Computed values

Rb2CuPo2 (Ibam), +0.5% biaxial strain in the (001) plane by r2SCAN -> longest distance from Po to its first shell of neighbours 2.714 Å, strain normal to the (001) plane -0.284 %
strontium zincate (SrZnO2) (R-3m) by PBEsol -> energy of formation -2.05 eV per atom
W3Si2 (P4/mbm) by PET-OMat-S (machine-learned potential) -> elastic constant C44 128.4 GPa, Poisson's ratio (Hill average) 0.362, longitudinal speed of sound in a polycrystal 4.858 km/s, transverse speed of sound in a polycrystal 2.260 km/s, elastic Debye temperature 310.2 K
Y2AsTe (R-3m) by TM (remark: doubtful) -> density of states within about 0.2 eV of the Fermi level 0.371 states/eV per atom, mean Fermi velocity 6.179 10⁵ m/s